Computed values

According to r2SCAN, a vacant O site complexed with a La substitutional on Hf in ordered Hf0.5Zr0.5O2 (space group Pc, #7) (ferroelectric orthorhombic phase with alternating (001) planes of Hf and Zr, q = -1, at the O site neighboring 2 Hf at 2.04–2.13 Å and 1 Zr at 2.17 Å) (remark: such values missed their lab check) has an O 1s BE(defective) − BE(pristine), initial state only, single atom, higher-valued of 2 kinds of site at 3.0 Å from the defect centre of 0.06 eV, an initial-state chemical shift of the oxygen 1s binding energy for one atom 3.1 Å from the centre of the defect, referenced to the perfect lattice of -0.46 eV, an initial-state chemical shift of the oxygen 1s binding energy for one atom 3.3 Å from the centre of the defect, referenced to the perfect lattice of -0.17 eV, an O 1s BE shift vs. the defect-free crystal in the initial-state approximation (single atom 3.4 Å from the defect centre, 3rd highest in value of 3 environments at this distance) of -0.36 eV, an O 1s BE shift vs. defect-free bulk in the initial-state approximation (single atom 3.4 Å from the defect centre, 2nd highest in value of 3 environments at this distance) of -0.06 eV and an initial-state O 1s ΔBE referenced to the defect-free host (1 atom, distance to defect center 3.4 Å, algebraic maximum over 3 nonequivalent sites at that distance) of 0.00 eV.

According to r2SCAN, a Na substitutional on Mg complexed with a Ga substitutional on Mg in rock-salt MgO (net charge 0 e) (remark: such values missed their lab check) has an initial-state chemical shift of the O 1s binding energy with respect to the defect-free host, averaged over 2 atoms located 1.5 Å from the center of the defect of 0.23 eV, an initial-state chemical shift of the O 1s binding energy with respect to the defect-free host, averaged over 2 atoms located 2.5 Å from the center of the defect of 0.62 eV, an initial-state chemical shift of the O 1s binding energy with respect to the defect-free host, averaged over 2 atoms located 2.7 Å from the center of the defect of -0.51 eV, an initial-state chemical shift of the O 1s binding energy with respect to the defect-free host, averaged over 2 atoms located 3.3 Å from the center of the defect of 0.54 eV and an initial-state chemical shift of the O 1s binding energy with respect to the defect-free host, averaged over 2 atoms located 3.4 Å from the center of the defect of -0.52 eV.

According to r2SCAN, Ca on Al's site next to Si on Al's site in alpha-Al2O3 (space group R-3c) (charge 0) (remark: such values missed their lab check) has an initial-state chemical shift of the O 1s binding energy with respect to the defect-free host, averaged over 3 atoms located 1.5 Å from the center of the defect of 0.03 eV, an initial-state ΔEB(O 1s) w.r.t. perfect crystal (avg. of 3 atoms at r = 2.8 Å from defect center, lower-valued of 2 site types at this r) of -0.84 eV, an average initial-state O 1s core-level shift (CLS, binding-energy scale) from pristine bulk for 3 atoms in the shell 2.8 Å from the defect center, higher in value of the shell's 2 environments of 0.42 eV and an initial-state chemical shift of the O 1s binding energy with respect to the defect-free host, averaged over 2 atoms located 4.6 Å from the center of the defect of -0.36 eV.

At the r2SCAN level, K on Sn's site next to interstitial H in alpha-SnO (space group P4/nmm) (charge 0) (remark: such values missed their lab check) shows an initial-state chemical shift of the oxygen 1s binding energy for one atom 5.6 Å from the centre of the defect, referenced to the perfect lattice of -0.21 eV.

According to r2SCAN, interstitial Cu complexed with a N substitutional on O in m-HfO2 (charge state 0, at the O site coordinated by 4 Hf at 2.14–2.25 Å) (remark: such values missed their lab check) has an initial-state ΔEB(O 1s), defective minus perfect crystal, for a single atom 2.4 Å from the defect centre (lower signed value of 2 site types there) of 0.07 eV, an O 1s BE(defective) − BE(pristine), initial state only, single atom, higher-valued of 2 kinds of site at 2.4 Å from the defect centre of 0.52 eV, an initial-state ΔEB(O 1s), defective minus perfect crystal, for a single atom 2.6 Å from the defect centre (lower signed value of 2 site types there) of -0.18 eV, an O 1s BE(defective) − BE(pristine), initial state only, single atom, higher-valued of 2 kinds of site at 2.6 Å from the defect centre of 0.01 eV, an initial-state chemical shift of the oxygen 1s binding energy for one atom 2.8 Å from the centre of the defect, referenced to the perfect lattice of 0.77 eV and an initial-state chemical shift of the oxygen 1s binding energy for one atom 2.9 Å from the centre of the defect, referenced to the perfect lattice of 0.07 eV.

At the r2SCAN level, a vacant La site complexed with a N substitutional on O in rhombohedral AlLaO3 (net charge +2 e) (remark: such values missed their lab check) shows an initial-state chemical shift of the oxygen 1s binding energy for one atom 1.9 Å from the centre of the defect, referenced to the perfect lattice of 4.49 eV, an initial-state chemical shift of the oxygen 1s binding energy for one atom 2.3 Å from the centre of the defect, referenced to the perfect lattice of 4.59 eV, an initial-state ΔEB(O 1s), defective minus perfect crystal, for a single atom 2.5 Å from the defect centre (lower signed value of 2 site types there) of 0.21 eV, an O 1s BE(defective) − BE(pristine), initial state only, single atom, higher-valued of 2 kinds of site at 2.5 Å from the defect centre of 0.39 eV, an initial-state chemical shift of the oxygen 1s binding energy for one atom 2.8 Å from the centre of the defect, referenced to the perfect lattice of 0.23 eV and an initial-state chemical shift of the oxygen 1s binding energy for one atom 3.2 Å from the centre of the defect, referenced to the perfect lattice of 0.13 eV.

According to r2SCAN, F on O's site next to La on Zr's site in ZrSiO4 (space group I41/amd) (charge 0) (remark: such values missed their lab check) has an initial-state ΔEB(O 1s) w.r.t. perfect crystal (avg. of 2 atoms at r = 3.5 Å from defect center, lower-valued of 2 site types at this r) of 0.30 eV and an O 1s BE(defective) − BE(pristine), initial state only, single atom, higher-valued of 2 kinds of site at 3.5 Å from the defect centre of 0.36 eV.

According to r2SCAN, a Li substitutional on Ga complexed with a Ca substitutional on Ga in beta-Ga2O3 (-1 charge state, on two gallium sites, the first with 4 oxygen neighbors at 1.84–1.87 Å, the second with 6 at 1.94–2.07 Å) (remark: such values missed their lab check) has an initial-state ΔEB(O 1s), defective minus perfect crystal, for a single atom 3.4 Å from the defect centre (lower signed value of 2 site types there) of -0.77 eV, an O 1s BE(defective) − BE(pristine), initial state only, single atom, higher-valued of 2 kinds of site at 3.4 Å from the defect centre of -0.58 eV, an initial-state chemical shift of the oxygen 1s binding energy for one atom 4.0 Å from the centre of the defect, referenced to the perfect lattice of -0.78 eV, an initial-state ΔEB(O 1s), defective minus perfect crystal, for a single atom 4.1 Å from the defect centre (lower signed value of 2 site types there) of -0.25 eV, an O 1s BE(defective) − BE(pristine), initial state only, single atom, higher-valued of 2 kinds of site at 4.1 Å from the defect centre of -0.10 eV and an initial-state chemical shift of the oxygen 1s binding energy for one atom 4.6 Å from the centre of the defect, referenced to the perfect lattice of -0.13 eV.